Calculations on GdNi2Al3 (P6/mmm, No. 191) with PBE+U yield a largest atomic spin magnetic moment of 6.930 μB. With PW91, we obtain for LaScMn2O6 (P-3m1, No. 164) a largest atomic spin magnetic moment of 3.333 μB. With HSE06@PBE, we obtain for Re2O4Cl5 (P1, No. 1) (+1.5% (001) biaxial strain) a largest atomic spin magnetic moment of 0.679 μB. Calculations on manganese selenide (I-4m2, No. 119) (-1% (110) biaxial strain) with GGA-PBE yield a largest atomic spin magnetic moment of 4.008 μB, an E_strained − E_unstrained of 0.658 meV per atom and a ⟨σ∥⟩ (tension positive) of -0.396 GPa. With LAK, we obtain for rock-salt manganese(II) oxide (Fm-3m, No. 225) (remark: not the ground state) a largest atomic spin magnetic moment of 4.549 μB. Experiment gives MnO (Fm-3m) an ordered moment of 4.58 μB (for Mn). With LDA, we obtain for Sr2RuTiO6 (P4/mmm, No. 123) (under biaxial strain of +1.6% in the (001) plane, other dimensions fixed) (remark: doubtful) a largest atomic spin magnetic moment of 0.104 μB. Calculations on Ag6MnO5 (Cmcm) with PBE+U yield a largest atomic spin magnetic moment of 3.860 μB. Calculations on EuRh2Ga (P63/mmc) with PBE+U yield a largest atomic spin magnetic moment of 6.720 μB. Calculations on Fe3ZnMn4O12 (R-3) with PBE+U yield a largest atomic spin magnetic moment of 4.700 μB. Calculations on CaNiSi2O6 clinopyroxene with r²SCAN yield a largest atomic spin magnetic moment of 1.713 μB. With GGA-PBE, we obtain for Ca3Ni3Cu5Sn4 (P63mc) a largest atomic spin magnetic moment of 0.000 μB. With PBE+U, we obtain for Gd2Ir3Al9 (Cmcm, No. 63) a largest atomic spin magnetic moment of 6.930 μB.